DFT results

- SrGa₂Te₄ (strontium gallium telluride) (Cccm), (023) facet: r2SCAN+rVV10 (remark: may be polar) surface energy 0.45 J/m2
- LaBO3 (Pnma), (011) surface: r2SCAN+rVV10 surface energy 1.14 J/m2
- ordered Hg₀.₅Cd₀.₅BeS₂(110) (I-42m): r2SCAN+rVV10 surface energy 0.58 J/m2
- La₄GeTe₃(010) (Cmmm): r2SCAN surface energy 0.53 J/m2
- Ni₇InAs₂ (nickel indium arsenide) (I4/mmm), (001) facet, spin-restricted: r2SCAN+rVV10 surface energy 1.66 J/m2
- SrCa₂Lu₆O₁₂ (strontium calcium lutetium oxide) (P-6), (11-20) facet: r2SCAN surface energy 1.17 J/m2
- Pr-Rh-Cu compound Pr₂Rh₂Cu (Cmce), (130) facet: PBEsol surface energy 1.34 J/m2
- AgMg₂AlTe₄ (silver magnesium aluminum telluride) (I-4), (102) facet: r2SCAN+rVV10 surface energy 0.46 J/m2
- NiIr3Si2 (P21/m), (001) surface, no spin: r2SCAN surface energy 2.19 J/m2
- Y-Hg compound YHg₃ (P6₃/mmc), (10-10) facet: r2SCAN surface energy 0.63 J/m2
- TaGeH(11-21) (P-6m2): r2SCAN surface energy 1.91 J/m2
- NdHfSbO₆(0001) (P312): r2SCAN surface energy 1.21 J/m2
- Na₆CdI₈ (sodium cadmium iodide) (Fm-3m), (210) facet: r2SCAN surface energy 0.18 J/m2
- NbRhSb (niobium rhodium antimonide) (F-43m), (111) facet: r2SCAN surface energy 1.10 J/m2
- Zr₃Sb (zirconium antimonide) (I-4), (001) facet: r2SCAN surface energy 1.50 J/m2
- MnGe₂ (manganese germanide) (I4/mcm), (312) facet: r2SCAN surface energy 1.01 J/m2
- CeAg2Si2 (I4/mmm), (103) surface: r2SCAN surface energy 1.16 J/m2
- silver gallium ditelluride(211) (I-42d): r2SCAN surface energy 0.37 J/m2
- Ba₃Bi₅O₁₂ (barium bismuth oxide) (Ia-3d), (100) facet: r2SCAN surface energy 0.32 J/m2
- TbScTe (terbium scandium telluride) (P4/nmm), (101) facet: r2SCAN+rVV10 surface energy 1.15 J/m2
- Sr₃Sn₅O₁₂ (strontium tin oxide) (Ia-3d), (211) facet: r2SCAN surface energy 0.60 J/m2
- ScGe2 (Cmcm), (111) surface: LDA surface energy 1.25 J/m2
- ordered AgIn₀.₅Ga₀.₅Se₂(121) (I-4): r2SCAN surface energy 0.45 J/m2
- Y₄N₃ (yttrium nitride) (R-3m), (01-18) facet: r2SCAN+rVV10 surface energy 1.28 J/m2